{"formula": "RuIr3Co3", "sg": "P6_3/m", "case": "neutral vacancy on the iridium sublattice, 28-atom simulation cell", "xc": "HISS", "near-Fermi-level density of states (DOS, window half-width ≈ 0.4 eV) [states/eV per atom]": 0.349, "degree of spin polarisation around EF [%]": 6.95, "largest single-site spin moment (m_max) [Bohr magnetons]": 2.398}
{"formula": "L12 NbRu3", "xc": "HSE", "near-Fermi-level density of states (DOS, window half-width ≈ 0.4 eV) [states/eV per atom]": 0.845}
{"formula": "Ba2AgZn3", "sg": "Fmmm", "case": "neutral interstitial zinc, 24-atom simulation cell", "xc": "GGA-PBEsol", "near-Fermi-level density of states (DOS, window half-width ≈ 0.4 eV) [states/eV per atom]": 0.719}
{"formula": "Nb6RuIn", "sg": "Pm-3", "xc": "MS-B86bl", "near-Fermi-level density of states (DOS, window half-width ≈ 0.4 eV) [states/eV per atom]": 0.764}
{"formula": "D019 Fe3Ga", "case": "platinum substitutional on iron, Pt doping level: 8.33%", "xc": "r2SCAN+rVV10", "near-Fermi-level density of states (DOS, window half-width ≈ 0.4 eV) [states/eV per atom]": 0.564, "degree of spin polarisation around EF [%]": -41.71, "total magnetic moment per cell [Bohr magnetons]": 28.09, "largest single-site spin moment (m_max) [Bohr magnetons]": 2.773}
{"formula": "Cr3Ir", "sg": "Pm-3n", "case": "ruthenium substitutional on chromium, 1-in-24 replacement", "xc": "r2SCAN+rVV10", "near-Fermi-level density of states (DOS, window half-width ≈ 0.4 eV) [states/eV per atom]": 1.216}
{"formula": "Sc4AlBiN2", "sg": "Amm2", "xc": "HSE", "near-Fermi-level density of states (DOS, window half-width ≈ 0.4 eV) [states/eV per atom]": 0.386}
{"formula": "Mo2SeTe3", "case": "neutral Mo-on-Se antisite in a sheet, 36-atom cell", "xc": "DFT-LDA", "near-Fermi-level density of states (DOS, window half-width ≈ 0.4 eV) [states/eV per atom]": 0.369}
{"formula": "Ta2NbMo2S10", "sg": "P1", "case": "antimony substitutional on sulfur (site 5 of 10), 1-in-20 replacement", "xc": "SOGGA", "near-Fermi-level density of states (DOS, window half-width ≈ 0.4 eV) [states/eV per atom]": 0.424}
{"formula": "Y2RuNi3Si4", "sg": "P-4m2", "xc": "HSE", "near-Fermi-level density of states (DOS, window half-width ≈ 0.4 eV) [states/eV per atom]": 0.281}
{"formula": "Zr3Sn", "sg": "Pmmn", "xc": "r²SCAN", "near-Fermi-level density of states (DOS, window half-width ≈ 0.4 eV) [states/eV per atom]": 0.836}
{"formula": "Sc3Co2In4", "sg": "P-6", "case": "manganese substitutional on cobalt (6-fold site), 1-in-6 replacement", "xc": "rVV10", "near-Fermi-level density of states (DOS, window half-width ≈ 0.4 eV) [states/eV per atom]": 0.652, "degree of spin polarisation around EF [%]": -18.54, "total magnetic moment per cell [Bohr magnetons]": 3.438, "largest single-site spin moment (m_max) [Bohr magnetons]": 3.275}